{"compound": "Ru(C2H5)Cp(CO)2 adsorbed on Ru(10-15)", "method": "rev-vdW-DF2", "remark": "this method missed its lab check on binding energies", "harmonic free energy of adsorption at 10 Pa (200 °C) [eV]": -2.05, "harmonic free energy of adsorption at 10 Pa (300 °C) [eV]": -1.74, "harmonic free energy of adsorption at 10 Pa (400 °C) [eV]": -1.42}
{"compound": "gas-phase dissociative ionization e⁻ + CH2OMe → CH3OCH⁺ + H + 2 e⁻", "system": "parent molecule: methoxymethyl radical", "method": "B2GP-PLYP-D3(BJ)//ωB97X-D3(BJ)", "remark": "not checked against measurements", "thermochemical threshold energy at 0 K [eV]": 11.54}
{"compound": "single Co adatom on the Ta(110) surface alloy with 25 at.% Al in the outermost layer", "method": "PBEsol", "remark": "not checked against measurements; the added element's arrangement is assumed", "hopping diffusion barrier in the easiest direction [eV]": 0.929, "barrier for exchange with a surface atom [eV]": 0.855}
{"compound": "gas-phase ligand exchange Rh(acac)(cod) + Si2H6 → RhH(cod) + CH3C(O)CHC(CH3)OSiH2SiH3", "system": "acac: acetylacetonate, cod: 1,5-cyclooctadiene", "method": "ωB97X-D3(BJ)", "reaction entropy at 298 K and 1 bar [J/(mol K)]": 40.3, "zero-point contribution to the reaction enthalpy [kJ/mol]": 0.1}
{"compound": "amorphous In-Ga-Zn oxide (In:Ga:Zn = 1:1:4)", "system": "In atom (with a share of the trapped electrons; neighbours O at 2.10, 2.33 and 2.34 Å; nearest metal Zn at 3.21 Å; 2.38 Å from the defect) at interstitial H (charge -1; as a hydroxyl; nearest metals In at 2.4 Å, Zn at 2.5 Å, In at 2.6 Å, Zn at 2.6 Å and Ga at 3.5 Å)", "method": "HSE06 on r2SCAN geometries", "remark": "such values missed their lab check, which had only other elements; a learned potential made the glass; it may ionize in a larger cell; metals trap two of the electrons, and in HSE06 such forms are almost never as stable as charge +1", "quadrupole coupling C_Q of ¹¹⁵In [MHz]": -320, "field-gradient asymmetry η": 0.62}
{"compound": "the gas-phase dissociation Si(CF3)Cl → Si(CF3) + Cl", "method": "B2GP-PLYP-D3(BJ)//ωB97X-D3(BJ)", "remark": "not checked against measurements", "bond dissociation energy at 0 K [eV]": 4.42}
{"compound": "rutile SnO2", "space_group": "P4_2/mnm, No. 136", "system": "Y-for-Sn substitution, charge state -1", "method": "r²SCAN", "Bader charge of O (mean over 6 atoms 2.2 Å from the defect's centre) [e]": -1.32, "Bader charge of Sn (mean over 2 atoms 3.2 Å from the defect's centre) [e]": 2.58, "Bader charge of O (mean over 4 atoms 3.6 Å from the defect's centre) [e]": -1.30, "Bader charge of Sn (mean over 3 atoms 3.7 Å from the defect's centre) [e]": 2.57}
{"compound": "N on S's site in free-standing monolayer 1T-SnS2", "method": "HSE06", "remark": "a lower bound, as the guest's own compounds aren't counted; not checked against measurements", "formation energy when neutral (Sn-rich, with N from N2 gas) [eV]": 2.32, "formation energy when neutral (S-rich, with N from N2 gas) [eV]": 3.00}
{"compound": "clean TiN(100)", "system": "reaction [C4H7O]* + MoF6 → F* + [C4H7O]MoF5* at a full inhibitor layer of butanal (bound by butanal → C4H7O* + ½ H2; 5.6 per nm²), less one molecule per cell,, 1.78 nm² periodic slab model", "method": "rev-vdW-DF2//r2SCAN+rVV10", "remark": "not checked against measurements", "reaction energy (from the separated reactants to the adsorbed products) [eV]": -1.63}
{"compound": "layered hexagonal (held flat) Zn0.67Mg0.33O with uncompensated vacancies on 2.08% of the O sites", "system": "0 GPa, Zn32Mg16O47 quasirandom supercell, single configuration", "method": "HSE06 on r2SCAN+rVV10 geometries", "remark": "not checked against measurements", "energy relative to the wurtzite phase [meV per formula unit]": 69.4}
{"compound": "the reaction Ni(dmap)2* + H* → Ni(dmap)* + Hdmap* on Ni/Si-terminated NiSi(111)", "system": "Hdmap: 1-dimethylamino-2-propanol, dmap: 1-dimethylamino-2-propoxide", "method": "optB88-vdW//rev-vdW-DF2", "remark": "this method puts whole depositions too far uphill", "reaction energy (each species adsorbed separately) [eV]": -1.67}
{"compound": "cluster of 4 Ta atoms on a 1L h-BN sheet", "system": "without surface reaction", "method": "PBEsol", "remark": "the same calculation in r2SCAN+rVV10 missed its lab check", "energy of the heaped or upright form less the flat-lying form [eV]": 0.13}
{"compound": "an isolated pair of neutral Ne and Xe atoms", "system": "lowest electronic state found, spin-unrestricted", "method": "scalar-relativistic r2SCAN", "expectation value of S² (3 Å apart)": 0.00, "expectation value of S² (3.25 Å apart)": 0.00}
{"compound": "compacted amorphous SiO2", "system": "reaction Si-O + H2O → Si-OH + H-O of one molecule with one Si-O bond, mean value for 3 representative bonds", "method": "r2SCAN+rVV10", "remark": "barely checked against measurements; the glass is a bond-switching model; probably about 0.2 eV too low, to judge by coupled cluster on molecules; at some sites the attacked bond doesn't fully break; includes the molecule's move from another atom, where it may react more easily", "activation barrier (from the molecule's lowest state beside the bond) [eV]": 1.67}
{"compound": "the reaction AlCpCl* → AlCl* + (Cp)* on Al/Ni-terminated NiAl(110)", "method": "r2SCAN+rVV10//rev-vdW-DF2", "remark": "the same calculation in rev-vdW-DF2 missed its lab check", "activation barrier from the adsorbed reactant [eV]": 0.27}
{"compound": "reaction Zr(N(CH3)2)2* → Zr(CH3NCH2)(N(CH3)2)* + H* on Si-terminated ZrSi2(021) (axes c < a < b)", "method": "r2SCAN+rVV10//rev-vdW-DF2", "remark": "the same calculation in rev-vdW-DF2 missed its lab check; the barrier may be too low, as DFT didn't follow the whole path", "activation barrier from the adsorbed reactant [eV]": 1.06}
{"compound": "thermal ALD of Mo3Si on Si-terminated Mo3Si(110) from MoH2Cp2, then SiH3CH3", "system": "doses: 10 Pa for 2 s then 100 Pa for 10 s, with 5 s purges", "method": "a mean-field microkinetic model on r2SCAN+rVV10//rev-vdW-DF2 (worse than guessing on published processes)", "remark": "this model missed its lab check; growth from the precursor alone may be false; the model has no sink for the precursor's carbon, so any that stays limits growth; no growth of Mo3Si, with solid SiC favoured; that may be false, as this functional puts deposition too far uphill", "net Mo growth per cycle (300 °C) [atoms/nm²]": 0.00, "net Si growth per cycle (300 °C) [atoms/nm²]": 0.00, "net Mo growth per cycle (400 °C) [atoms/nm²]": 0.00, "net Si growth per cycle (400 °C) [atoms/nm²]": 0.00}
{"compound": "wz-AlN with a cation-site Gd concentration of 8.33%", "system": "(0001) film, +1% biaxial strain, one Al44Gd4N48 SQS, single-domain", "method": "PBEsol", "remark": "the same calculation in r2SCAN+rVV10 missed its lab check", "piezoelectric constant d33,f of a clamped film (along its normal) [pm/V]": 6.78}
{"compound": "aqueous cleavage of the Si-C bond of Si(OH)3-C≡CH (a cluster model of a low-k film, as made or after a plasma) by OH⁻", "system": "with 3 extra explicit water molecules and 1 M etchant, via an associative route", "method": "ωB97M-V/SMD//B3LYP-D4", "remark": "this method missed its lab check", "Gibbs energy barrier at 25 °C (largest rise from the reactants or any minimum reached first) [kJ/mol]": 55.1, "log10 of the Eyring rate per bond in s⁻¹ (25 °C, 1 mol/L of etchant)": 3.1, "log10 of the second-order Eyring rate constant per bond in L mol⁻¹ s⁻¹ (25 °C, dilute limit)": 6.8}
{"compound": "a-InGaZnO (In:Ga:Zn = 2:1:1)", "system": "O atom (bonded to 3 In and 1 Ga at 1.88 to 2.65 Å), pristine, quenched model 6", "method": "HSE06 on r2SCAN geometries", "remark": "such values missed their lab check; a learned potential made the glass", "quadrupole coupling C_Q of ¹⁷O [MHz]": 3.04}
{"compound": "wet-chemical oxidation of the germanium–silicon bond in GeF3–SiH3 (SiGe cluster model) by aqueous peracetic acid", "system": "3 additional explicit water molecules, 1 M etchant, stepwise oxidation", "method": "LC-ωPBE-D3(BJ)/SMD//B3LYP-D4", "remark": "this method missed its lab check; the change with temperature is unreliable; ωB97M-V's barriers for Ge and SiGe are far above those from measured etch rates", "log10 of the Eyring rate per bond in s⁻¹ (80 °C, 1 mol/L of etchant)": -0.1}
{"compound": "amorphous Ga-Zn-O with Ga:Zn = 1:2", "system": "O atom (bonded to 4 Zn; 3.56 Å from the defect) at an O vacancy holding one H (charge -1; as H on metal; the missing O was bonded to 2 Ga and 1 Zn; nearest metals Zn at 1.6 Å, Ga at 1.8 Å, Zn at 3.0 Å, Ga at 3.2 Å and Zn at 3.3 Å)", "method": "r²SCAN", "remark": "such values missed their lab check; a learned potential made the glass; metals trap two of the electrons, and in HSE06 such forms are almost never as stable as charge +1", "quadrupole coupling C_Q of ¹⁷O [MHz]": 4.56, "field-gradient asymmetry η": 0.09}
{"compound": "Si", "space_group": "Fd-3m, No. 227", "system": "silicon recoil atom, PKA coordinated by 4 Si, 144-atom supercell, 0 K, recoil direction [0.83 -0.98 -1], 5° from the direction to a bonded neighbor, impact parameter 0.2 Å with the Si atom 2.4 Å ahead, single trajectory, PKA energy 14.3 eV", "method": "r2SCAN molecular dynamics", "remark": "from the last frame, without relaxing", "number of vacant Si sites left": 1, "number of atoms left out of place (interstitial, shifted or on another element's site)": 2, "number of atoms that took a like atom's site": 0.00, "final distance of the struck atom from its site [Å]": 0.2}
{"compound": "aqueous cleavage of the B-O bond of B(OH)2-OSi(OH)3 (a cluster model of borosilicate glass) by water (helped by H2PO4⁻)", "system": "with 3 extra explicit water molecules and 1 M etchant, via an associative route", "method": "r2SCAN-D4/SMD//B3LYP-D4", "remark": "this method missed its lab check", "Gibbs energy of the product complex relative to the separated reactants (25 °C) [kJ/mol]": -9.6}